tetragonal TiNbO₄ (titanium niobium oxide) (I4̄m2, tetragonal), +3% uniaxial deformation along [001] by DFT-PBEsol → density of electronic states g(E) within roughly 0.2 eV on either side of the Fermi level 0.598 states/eV per atom, near-EF spin polarization 69.44 %, largest on-site spin moment 0.443 Bohr magnetons, total energy per atom referenced to zero strain 2.249 meV/atom, uniaxial tensile stress (negative in compression) 2.220 GPa
Ca2SnSb (Amm2), +0.8% biaxial strain in the (010) plane by DFT-PBEsol → density of electronic states g(E) within roughly 0.2 eV on either side of the Fermi level 0.582 states/eV per atom, Fermi velocity averaged over the Fermi surface 4.808 10⁵ m/s, average in-plane stress (σxx + σyy)/2 (tensile > 0) 0.619 GPa
hexagonal titanium (P6/mmm, hexagonal) by LAK → density of electronic states g(E) within roughly 0.2 eV on either side of the Fermi level 0.686 states/eV per atom, Fermi velocity averaged over the Fermi surface 1.981 10⁵ m/s
B2 VRu (Pm3̄m, cubic), (001) plane strained biaxially by +2% by DFT-PBEsol → density of electronic states g(E) within roughly 0.2 eV on either side of the Fermi level 1.588 states/eV per atom, Fermi velocity averaged over the Fermi surface 2.964 10⁵ m/s, total energy per atom referenced to zero strain 10.03 meV/atom, average in-plane stress (σxx + σyy)/2 (tensile > 0) 5.474 GPa
SnPtSe4 (C2/m), +1.2% biaxial strain in the (100) plane by DFT (LDA) → density of electronic states g(E) within roughly 0.2 eV on either side of the Fermi level 0.186 states/eV per atom
trigonal C1 Mo1 N1 Nb1 (P3m1, trigonal) by DFT-PBE → density of electronic states g(E) within roughly 0.2 eV on either side of the Fermi level 0.295 states/eV per atom, Fermi velocity averaged over the Fermi surface 3.413 10⁵ m/s
orthorhombic ordered W₀.₅Mo₀.₅ (Cmm2, orthorhombic) by LDA (VWN) → density of electronic states g(E) within roughly 0.2 eV on either side of the Fermi level 0.531 states/eV per atom
orthorhombic Ge2 Ni1 Si2 Ti1 (F222, orthorhombic) by DFT-r2SCAN → density of electronic states g(E) within roughly 0.2 eV on either side of the Fermi level 0.566 states/eV per atom
monoclinic intermetallic Au₃PdSn₄ (P2/m, monoclinic), +2% [100] uniaxial strain, lateral dimensions fixed by DFT-PBE → density of electronic states g(E) within roughly 0.2 eV on either side of the Fermi level 0.342 states/eV per atom, total energy per atom referenced to zero strain 3.517 meV/atom, uniaxial tensile stress (negative in compression) 2.460 GPa
trigonal WAlN₂ (tungsten aluminum nitride) (P3m1, trigonal) by DFT-r2SCAN → density of electronic states g(E) within roughly 0.2 eV on either side of the Fermi level 0.668 states/eV per atom, Fermi velocity averaged over the Fermi surface 2.374 10⁵ m/s
tetragonal Pb₂ZrNbO₆ (lead zirconium niobium oxide) (P4/mmm, tetragonal), -1.2% uniaxial deformation along [100] by DFT-PBEsol → density of electronic states g(E) within roughly 0.2 eV on either side of the Fermi level 0.401 states/eV per atom, total energy per atom referenced to zero strain 0.336 meV/atom, uniaxial tensile stress (negative in compression) -0.873 GPa
tetragonal silver aluminum oxide (P4/mmm, tetragonal), at the lattice parameters of AuAlO₂ by PBE+D3(BJ) → density of electronic states g(E) within roughly 0.2 eV on either side of the Fermi level 0.158 states/eV per atom, Fermi velocity averaged over the Fermi surface 2.699 10⁵ m/s
monoclinic RuPt₂NiSi₄ (ruthenium platinum nickel silicide) (Pm, monoclinic) by DFT (LDA) → density of electronic states g(E) within roughly 0.2 eV on either side of the Fermi level 0.369 states/eV per atom
monoclinic Ti₂PdNiSi₄ (titanium palladium nickel silicide) (Pm, monoclinic), shear strain of +4.5% between the [010] and [001] directions by rSCAN (remark: doubtful) → density of electronic states g(E) within roughly 0.2 eV on either side of the Fermi level 0.282 states/eV per atom
hexagonal close-packed lutetium, -1.5% uniaxial deformation along [0001] by DFT-PBE → density of electronic states g(E) within roughly 0.2 eV on either side of the Fermi level 1.671 states/eV per atom, Fermi velocity averaged over the Fermi surface 3.071 10⁵ m/s, uniaxial tensile stress (negative in compression) -1.387 GPa
hexagonal TiCoGe (titanium cobalt germanide) (P6̄2m, hexagonal) by DFT-PBEsol → density of electronic states g(E) within roughly 0.2 eV on either side of the Fermi level 0.812 states/eV per atom, near-EF spin polarization 5.88 %, largest on-site spin moment 0.130 Bohr magnetons